First-principles data

At the r2SCAN molecular dynamics level, one impact of a neutral 25 eV F atom on clean m-HfO$_2$($\bar{1}$11) (normal incidence, aimed 0.1 Å from the highest Hf atom, on a line passing 1.69 Å from O at the top and 0.10 Å from Hf 0.9 Å below the top, slab at 0 K) (remark: the pseudopotentials make the closest collision's repulsion too high; one trajectory, not a mean) shows a greatest depth of the F (below the host's highest atom, negative above it) of -0.31 Å, a closest approach of the projectile to any Hf atom of 1.23 Å and a closest approach of the projectile to any O atom of 1.77 Å.